VIr3 (Pm-3m)
functional: DFT-r2SCAN
remark: not checked against measurements
share of the Fermi surface area (open sheets): 54 %
share of the Fermi surface area (closed hole pockets): 46 %